First-principles data

Al3N2P in Cm, neutral V_{P} center (site 1 of 2), 36-atom host supercell, chemical potentials taken from the elemental phases by DFT-HSE06 (remark: doubtful: it includes the strain energy of another functional's geometry) -> defect formation enthalpy ΔHf 2.04 eV
Mg-Pt-Al compound MgPt2Al in I4/mmm, neutral V_{Pt} center, 32-atom host supercell, chemical potentials taken from the elemental phases by TM -> defect formation enthalpy ΔHf 2.35 eV
Mo-Co-Ni compound Mo2CoNi in P4/mmm, neutral V_{Ni} center, 32-atom host supercell, chemical potentials taken from the elemental phases by r²SCAN+rVV10 -> defect formation enthalpy ΔHf 2.51 eV
palladium tin germanide (Pd5SnGe) in P4/mmm, neutral V_{Pd} center (11-fold site), 28-atom host supercell, chemical potentials taken from the elemental phases by DFT-r2SCAN -> defect formation enthalpy ΔHf 1.42 eV
molybdenum oxide (MoO3) in P1, neutral V_{Mo} center (site 2 of 4), 32-atom simulation cell, Mo-rich chemical potentials by SCAN+rVV10 (remark: doubtful: it includes the strain energy of another functional's geometry) -> defect formation enthalpy ΔHf 11.96 eV
hafnium vanadium tungsten oxide (HfV2WO10) in P4, neutral v_{V} center, 28-atom host supercell, chemical potentials taken from the elemental phases by vdW-DF-cx (remark: doubtful: it includes the strain energy of another functional's geometry) -> defect formation enthalpy ΔHf 11.57 eV
Fe-Pt-Ni compound FePt3Ni12 in I4/mmm, neutral V_{Ni} center (next to 8 Ni and 4 Pt), 32-atom host supercell, chemical potentials taken from the elemental phases by MACE-MPA-0 (machine-learned potential) -> defect formation enthalpy ΔHf 1.35 eV
Mg2Sc6CO in Fm-3m, neutral V_{C} center, 40-atom host supercell, chemical potentials taken from the elemental phases by DFT-r2SCAN -> defect formation enthalpy ΔHf 2.68 eV
ordered In0.875Ga0.125P0.875Sb0.125 in Cm, neutral V_{P} center (site 4 of 7), 32-atom host supercell, chemical potentials taken from the elemental phases by DFT-PBEsol (remark: doubtful) -> defect formation enthalpy ΔHf 1.89 eV
Ag-Al compound Ag8Al3 in C2/m, neutral V_{Al} center (next to 12 Ag), 33-atom simulation cell, Al-rich chemical potentials by DFT-PBEsol -> defect formation enthalpy ΔHf 1.19 eV
K2HfPoO6 in Fm-3m, neutral V_{K} center, 30-atom host supercell, chemical potentials taken from the elemental phases by SCAN+rVV10 (remark: doubtful: it includes the strain energy of another functional's geometry) -> defect formation enthalpy ΔHf 5.41 eV
cesium strontium manganese bromide (Cs2SrMnBr6) in P-3m1, neutral V_{Cs} center, 30-atom host supercell, chemical potentials taken from the elemental phases by r²SCAN+rVV10 -> defect formation enthalpy ΔHf 4.73 eV
barium iridium silver nitride (Ba2IrAgN) in P4/mmm, neutral V_{Ba} center, 30-atom host supercell, chemical potentials taken from the elemental phases by PET-OMAD-S (machine-learned potential) -> defect formation enthalpy ΔHf 2.27 eV
ScFeAl in Amm2, neutral Fe vacancy (site 2 of 3), 36-atom cell, from the pure elements by MACE-MPA-0 (machine-learned potential) -> defect formation enthalpy ΔHf 1.29 eV
ordered AlAs0.2Sb0.8 in I-4, neutral V_{Al} center (next to 4 Sb), 40-atom host supercell, chemical potentials taken from the elemental phases by DFT-r2SCAN (remark: doubtful) -> defect formation enthalpy ΔHf 3.14 eV
Sc-Hf-Ga compound ScHfGa6 in P4/mmm, neutral Sc_{Ga} center (next to 8 Ga and 4 Hf), 32-atom host supercell, chemical potentials taken from the elemental phases by r²SCAN+SOC (remark: doubtful) -> defect formation enthalpy ΔHf -0.34 eV
Ca5Ag3 in Fmmm, neutral Ag interstitial, 32-atom cell, Ag-rich by DFT-PBEsol -> defect formation enthalpy ΔHf 0.50 eV
Ti-Ru-Ga compound Ti5Ru4Ga in P4/mmm, neutral Ru_{Ga} center, 40-atom host supercell, chemical potentials taken from the elemental phases by r²SCAN+rVV10 -> defect formation enthalpy ΔHf -0.87 eV
La6IrP2Se3 in P-1, neutral La_{i} center, 36-atom host supercell, chemical potentials taken from the elemental phases by SOGGA (remark: doubtful: it includes the strain energy of another functional's geometry) -> defect formation enthalpy ΔHf 2.07 eV
CdGa2SiO6 in P-3m1, neutral Si_{Ga} center, 40-atom host supercell, chemical potentials taken from the elemental phases by MACE-MPA-0 (machine-learned potential) -> defect formation enthalpy ΔHf -2.12 eV
Sr-Au-Zn compound Sr2AuZn3 in Fmmm, neutral V_{Zn} center (site 2 of 2), 36-atom host supercell, chemical potentials taken from the elemental phases by DFT-r2SCAN -> defect formation enthalpy ΔHf 0.75 eV
PtAu2Cu3 in C2/m, neutral O interstitial, 36-atom cell, from the pure elements by r²SCAN+D3(BJ)-ATM (remark: doubtful: it includes the strain energy of another functional's geometry) -> defect formation enthalpy ΔHf 0.74 eV
neptunium hydride (NpH3) in P-3m1, neutral V_{Np} center, 48-atom simulation cell, H-rich chemical potentials by DFT-r2SCAN (remark: doubtful: it includes the strain energy of another functional's geometry) -> defect formation enthalpy ΔHf 2.16 eV
V-Mo compound V2Mo7 in P-3m1, neutral N_{i} center, 36-atom simulation cell, Mo-rich chemical potentials by DFT-PBEsol (remark: doubtful) -> defect formation enthalpy ΔHf -0.48 eV
Mn-Pd-Cu compound MnPd14Cu in P4/mmm, neutral V_{Pd} center (site 2 of 5), 32-atom host supercell, chemical potentials taken from the elemental phases by r²SCAN+rVV10 -> defect formation enthalpy ΔHf 1.28 eV
Sr-Mg-Ir compound SrMg8Ir4 in I4/mmm, neutral Mg_{i} center, 52-atom host supercell, chemical potentials taken from the elemental phases by DFT-PBEsol (remark: doubtful) -> defect formation enthalpy ΔHf 2.11 eV
Li2BaCaP2 in P-3m1, neutral Ca vacancy, 54-atom cell, from the pure elements by DFT (LDA) (remark: doubtful: it includes the strain energy of another functional's geometry) -> defect formation enthalpy ΔHf 3.31 eV
Sc6Sb2P in P-62m, neutral V_{Sb} center, 27-atom host supercell, chemical potentials taken from the elemental phases by SevenNet-l3i5 (machine-learned potential) -> defect formation enthalpy ΔHf 3.28 eV
Mg-Ta-Pd compound MgTaPd6 in P4/mmm, neutral V_{Ta} center, 32-atom host supercell, chemical potentials taken from the elemental phases by PET-OMat-S (machine-learned potential) -> defect formation enthalpy ΔHf 3.61 eV
Hf-Pt-Ga compound Hf2Pt9Ga in P4/mmm, neutral Ga_{Pt} center (site 2 of 4), 24-atom host supercell, chemical potentials taken from the elemental phases by r²SCAN+D3(BJ)-ATM -> defect formation enthalpy ΔHf 1.06 eV
Sn3PtS4Se4 in P1, neutral V_{Se} center (site 1 of 4), 24-atom host supercell, chemical potentials taken from the elemental phases by PET-OMAD-S+D3(BJ) (machine-learned potential) -> defect formation enthalpy ΔHf 1.52 eV
La-Rh-Ga compound LaRhGa3 in I4mm, neutral Rh_{Ga} center (5-fold site), 25-atom host supercell, chemical potentials taken from the elemental phases by DFT-HSE06 (remark: doubtful: it includes the strain energy of another functional's geometry) -> defect formation enthalpy ΔHf -0.19 eV